Within DFT (PBE), a (111)-oriented film of Co (around 8 angstroms thick, outermost cobalt swapped out for ruthenium) is found to have a net spin moment of 0.74 μ_B/atom.

Nb3CP2 (No. 155) was studied in DFT (PBEsol), where its a-axis length equals 5.611 Å and its unit cell dimension c equals 9.406 Å.

The (001) surface of Pt3Au (C2/c) (9.1 Å film) was studied in PW91 (remark: doubtful: it includes the strain energy of another functional's geometry), where its E_surf equals 1.08 J/m^2.

Within DFT (PBE), zirconium replacing tantalum in Sr2TiTaO6 (No. 87) (1 out of 4) (remark: doubtful: it includes the strain energy of another functional's geometry) is found to have a substitutional energy of -1.48 eV.

Within DFT (PBEsol), a neutral Mg vacancy in MgRuSn4 (I4/mcm) (24-atom cell) (remark: doubtful) is found to have a density of states N(E) averaged over approximately EF ± 0.4 eV of 0.267 states/eV per atom.

Within DFT (r2SCAN), the (101) surface of Th2Ga (I4/mcm) (9.1 Å film) is found to have an average nearest-neighbor distance of 3.050 Å, a film thickness measured between the outermost atomic centers of 7.421 Å and a smallest interatomic separation of 2.894 Å.

ZnGeN2 (R3m) (under -0.8% of biaxial strain in the (0001) plane (on the ordered crystal's own axes)) was studied in r2SCAN+rVV10, where its calculated HOMO-LUMO gap equals 0.000 eV.

Pd2Ni5 (C2/m) was studied in DFT (PBEsol), where its volume per atom equals 11.7 A^3/atom.

InGaPAs (No. 31) was studied in SevenNet-l3i5+D3(BJ) (machine-learned potential), where its volume per atom equals 24.2 A^3/atom.

A neutral copper-site vacancy in SrCuSb (No. 194) (24-atom supercell) was studied in DFT-LDA (remark: doubtful), where its density of states N(E) averaged over approximately EF ± 0.4 eV equals 0.150 states/eV per atom.

Within DFT (r2SCAN), a (11-20)-oriented CsCd4As3 surface (No. 166) (6.7 Å thick) is found to have an IP of 4.11 eV.

Rb4F2BrCl (P4/m) was studied in DFT (PBE), where its ⟨ε∞⟩ equals 2.353.

Silicon replacing phosphorus in Y2PF3 (No. 65) (1 out of 4) was studied in vdW-DF-C09 (remark: doubtful: it includes the strain energy of another functional's geometry), where its substitutional energy equals 2.47 eV.

Within DFT (PBE), a (11-20)-oriented MgZn3O4 surface (No. 166) (7.6 Å thick) is found to have an IP of 4.84 eV.

HfGeO4 (No. 11) was studied in SCAN, where its electron band mass equals 0.50 m_e.

The (100) surface of HfTiO4 (I-4m2) (9.7 Å film) was studied in DFT (PBEsol), where its calculated min. direct gap equals 2.644 eV.

Within PBE+D3(BJ), BiTaSe4 (No. 8) is found to have a calculated electronic band gap of 0.00 eV.

a (001)-oriented Co2GeSi surface (No. 4) (4.5 Å thick) was studied in DFT (PBEsol) (remark: doubtful: it includes the strain energy of another functional's geometry), where its E_surf equals 2.15 J/m^2.

B6P5N (No. 157) was studied in GFN1-xTB (tight binding), where its Vickers hardness predicted by an empirical model equals 23.54 GPa, its longitudinal wave velocity of the polycrystalline aggregate equals 11.47 km s⁻¹, its aggregate shear-wave velocity VS equals 7.207 km s⁻¹ and its θD from the mean sound velocity equals 1069 K.

K2TlIn (No. 216) was studied in DFT (PBE), where its volume per atom equals 34.4 A^3/atom.

Within DFT (r2SCAN), GaAlO3 (No. 148) is found to have a volume per atom of 9.1 A^3/atom.

The (10-10) surface of MgCdZnTe3 (P63mc) (3.9 Å film) was studied in DFT (PBEsol), where its EA equals 3.38 eV.

Carbon replacing arsenic (site 1 of 2) in Ga6P3As2Sb (No. 156) (1 out of 6) was studied in rSCAN (remark: doubtful: the moment doesn't fit the electron count, so bands are partly filled on this k-mesh), where its net spin magnetic moment per cell equals 0.552 μB and its highest spin moment of any atom equals 0.034 μB.

A (111)-oriented surface of diamond (C) (10.3 Å thick hydrogen-passivated film) was studied in MACE-MPA-0+D3(BJ) (machine-learned potential), where its excess energy per unit surface area vs. the bulk and free H2 molecules equals -1.628 J/m^2.